{"formula": "RbIBr2", "sg": "R-3m", "xc": "HSE06", "calculated band gap [eV]": 2.76}
{"formula": "ScTa3Ag4", "sg": "I4mm", "xc": "SOGGA11", "calculated band gap [eV]": 0.00}
{"formula": "alpha-Li2O", "experiment": "band gap 8.0 eV (single crystal)", "xc": "HSE06", "calculated band gap [eV]": 6.65}
{"formula": "In4P2AsSb", "sg": "P3m1", "case": "-3% (0001) biaxial strain", "xc": "WC", "calculated band gap [eV]": 0.00}
{"formula": "Sb2SnSe5", "sg": "P1", "case": "-2.4% (001) biaxial strain", "xc": "HISS", "calculated band gap [eV]": 2.34}
{"formula": "CdBe3SeTe3", "sg": "Amm2", "xc": "GW (G₀W₀@r2SCAN)", "calculated band gap [eV]": 2.99}
{"formula": "CsNO2", "sg": "Cm", "xc": "HSE06", "calculated band gap [eV]": 4.53}
{"formula": "Au2Pb2BiSb", "sg": "P-4m2", "xc": "WC", "calculated band gap [eV]": 0.00}
{"formula": "GeO", "sg": "P6_3mc", "xc": "HSE06", "calculated band gap [eV]": 2.17}
{"formula": "KBiTe2", "sg": "R-3m", "xc": "rSCAN", "calculated band gap [eV]": 1.37}
{"formula": "V3S3SeTe2", "sg": "Cm", "case": "in the unit cell of Mo3S3SeTe2", "xc": "HISS", "remark": "doubtful: the step to a band edge, which was taken from another method's bands, may not hold here", "calculated band gap [eV]": 0.42}
{"formula": "lithium niobate-type ZnGeO3", "case": "[11-20] axis strained uniaxially by +2%", "xc": "LDA", "calculated band gap [eV]": 1.77}
{"formula": "K2AgSbO4", "sg": "I-4", "case": "under biaxial strain of +2% in the (001) plane, other dimensions fixed", "xc": "vdW-DF3-opt2", "calculated band gap [eV]": 0.72}
{"formula": "Ta4CP2N", "sg": "P-3m1", "xc": "HSE12", "calculated band gap [eV]": 0.00}
{"formula": "NaAlS2", "sg": "R-3m", "xc": "CAM-B3LYP", "calculated band gap [eV]": 6.54}
{"formula": "ZnAl2S4", "sg": "P-42m", "experiment": "ZnAl2S4 (spinel, Fd-3m): band gap 3.42 eV", "xc": "HSE06", "calculated band gap [eV]": 4.09}